{"compound": "gaseous Cu(acac)2⁻", "system": "singlet, anion of: bis(acetylacetonato)copper", "method": "ωB97X-D3(BJ)", "min. Cu-O distance (centre to ligand) [angstrom]": 2.092, "maximum centre-to-ligand Cu–O distance [angstrom]": 2.114, "smallest angle between two Cu–O bonds at the same Cu atom [degrees]": 90, "maximum O-Cu-O angle [degrees]": 121}
{"compound": "gaseous Cu(O2CH)⁻", "system": "doublet, rearranged, anion of: (formato)copper", "method": "ωB97X-D3(BJ)", "minimum Cu-O distance [angstrom]": 1.971}
{"compound": "gaseous Cu(OH)(dmap)⁺", "system": "triplet, cation of: (1-dimethylamino-2-propoxo)(hydroxo)copper", "method": "ωB97X-D3(BJ)", "remark": "a ground state's spin is unsure; the ion is at best metastable", "min. Cu-O distance (centre to ligand) [angstrom]": 1.744, "maximum centre-to-ligand Cu–O distance [angstrom]": 1.953, "Cu–N interatomic distance [angstrom]": 1.998, "θ_min(N–Cu–O) [degrees]": 86, "widest N–Cu–O angle [degrees]": 124, "θ(O–Cu–O) [degrees]": 149}
{"compound": "gaseous Cu(OH)(dmap)", "system": "name: (1-dimethylamino-2-propoxo)(hydroxo)copper", "method": "ωB97X-D3(BJ)", "min. Cu-O distance (centre to ligand) [angstrom]": 1.800, "maximum centre-to-ligand Cu–O distance [angstrom]": 1.819, "Cu–N interatomic distance [angstrom]": 2.028, "θ_min(N–Cu–O) [degrees]": 89, "widest N–Cu–O angle [degrees]": 107, "θ(O–Cu–O) [degrees]": 163}